Compound & Space group & Theory & Cell volume per atom [Å^3/atom] \\
\hline
NbTiSi & I4/mmm & PET-OMat-S (machine-learned potential) & 16 \\